Computed values

DD-r²SCANH predicts that Sc5In3N8 (Immm) has a theoretical bandgap energy of 1.78 eV.